{"formula": "InGaZnO4 (amorphous, quench rate = 3 K/ps)", "case": "Zn atom (bonded to 4 O at 1.92 to 2.09 Å), defect-free, quenched sample 4", "xc": "HSE06 on r2SCAN geometries", "remark": "such values missed their lab check; a learned potential made the glass", "⁶⁷Zn quadrupolar coupling constant C_Q [MHz]": -26.0}